Computed values

According to PBEsol, Ag3ZrF7 (R3m) (remark: doubtful) has a directional harmonic mean hole mass ⟨1/mh*⟩⁻¹ of 8.039 m0.
At the PBEsol level, In3GaAl2As6 (Cm, no. 8) (under biaxial strain of +1.2% in the (001) plane) shows a directional harmonic mean hole mass ⟨1/mh*⟩⁻¹ of 0.082 m0, a median photon energy hν for optical transitions of 3.332 eV, an E(ε) − E(0) of 2.252 meV per atom and an avg. in-plane stress (+ = tension) of 1.258 GPa.
At the PBEsol level, thortveitite (Sc2Si2O7) (at 3 GPa) shows a directional harmonic mean hole mass ⟨1/mh*⟩⁻¹ of 2.988 m0.
At the OFR2 level, P2OS2 (C2/m, no. 12) shows a directional harmonic mean hole mass ⟨1/mh*⟩⁻¹ of 1.098 m0.
At the PBEsol level, Pb4MgSe3Te2 (R-3m, no. 166) (remark: doubtful: the gap is so narrow that the bands may be inverted) shows a directional harmonic mean hole mass ⟨1/mh*⟩⁻¹ of 0.146 m0.
According to AM05, kesterite-type Cu2ZnSiS4 (at the lattice parameters of Cu2ZnGeS4) has a directional harmonic mean hole mass ⟨1/mh*⟩⁻¹ of 0.984 m0.
According to r2SCAN+D3(BJ), C2H5O3Re (P21/c, no. 14) (at 3 GPa) (remark: doubtful: two programs disagree under rVV10) has a directional harmonic mean hole mass ⟨1/mh*⟩⁻¹ of 3.084 m0.
According to HISS, Ba2MnP2O8 (C2/m, no. 12) has a directional harmonic mean hole mass ⟨1/mh*⟩⁻¹ of 1.746 m0 and a largest local magnetic moment (spin contribution) of 4.375 Bohr magnetons.
At the PBEsol level, NaFeAlH6 (P312, no. 149) (under biaxial strain of -0.75% in the (0001) plane) (remark: doubtful) shows a directional harmonic mean hole mass ⟨1/mh*⟩⁻¹ of 7.625 m0.
At the PBEsol level, SrGe2Te3 (P-3m1, no. 164) shows a directional harmonic mean hole mass ⟨1/mh*⟩⁻¹ of 0.238 m0, a Voigt–Reuss–Hill shear modulus of 32.29 GPa, a Young's modulus (Voigt–Reuss–Hill average) of 79.14 GPa, an elastic stiffness c11 of 86.48 GPa and an elastic stiffness c12 of 17.56 GPa.
According to PBEsol, Ba2Ca2Sb2Se (I4/mmm) has a directional harmonic mean hole mass ⟨1/mh*⟩⁻¹ of 0.387 m0.
At the r2SCAN level, Be2Mg3Se2Te3 (R3m, no. 160) (under biaxial strain of +1% in the (0001) plane) shows a directional harmonic mean hole mass ⟨1/mh*⟩⁻¹ of 0.505 m0, an E(ε) − E(0) of 1.442 meV per atom and an avg. in-plane stress (+ = tension) of 0.865 GPa.